Calculated properties

PET-OMAD-S (machine-learned potential) gives zinc-blende GeC (F-43m) (+1.2% uniaxial strain along [111]) (remark: without LO-TO splitting) a highest Γ-point phonon frequency of 654 1/cm.
DFT (PBE) gives In2CTe (R3m, #160) (+2% isotropic strain within the (0001) plane) a cell length a of 4.093 Å, a c-axis lattice parameter of 21.89 Å, a mass per unit volume of 5.792 g/cm3, an average nearest-neighbor distance of 2.410 Å, a minimum distance from In to its nearest neighbors of 2.201 Å and a longest In bond length in the first coordination shell of 2.387 Å.
PET-OMat-S+D3(BJ) (machine-learned potential) gives Al4PAs3 (Amm2, #38) (+2.25% isotropic strain within the (001) plane) a strain energy E_s of 7.392 meV/atom and a mean in-plane normal stress in the tension-positive convention of 2.349 GPa.
PBE+D3(BJ) gives Hf2SSe3 (P3m1, #156) (-0.5% isotropic strain within the (0001) plane) a volume of 23 A^3/atom.